[r²SCAN with HSE06 band edges] cubic Ba₂CaTeO₆ (space group Fm3̄m), barium antisite on the calcium site (remark: further charges may be stable): unpaired electrons (charge +1) = 1, unpaired electrons (charge 0) = 0.00
[r²SCAN with HSE06 band edges] tetragonal perovskite PbTiO₃, substitutional bismuth on the lead site (remark: further charges may be stable): unpaired electrons (charge +1) = 0.00, unpaired electrons (charge 0) = 1